Q: What does LDA+U give for the barium lead manganese oxide Ba$_2$PbMnO$_6$ in #164 (spins 120° spiral) (remark: doubtful)?
A: The energy relative to the parallel start is -13.78 meV per Mn atom.